DFT results

[r2SCAN+rVV10 with HSE06 band edges] film of rhombohedral PtCoO2(0001) on monoclinic Ta2O5(100) (remark: this method failed a lab check: a barrier's change between two metals on one substrate): electron barrier = 2.03 eV, hole barrier = 2.66 eV